Calculated properties

compound, symmetry, functional, remark, effective mass of electrons [mₑ]
Pb₃S₃Se₂Sn₂, #166, HISS, doubtful, 0.13
Cd2Ge2AsP3, C2, HSE, -, 0.09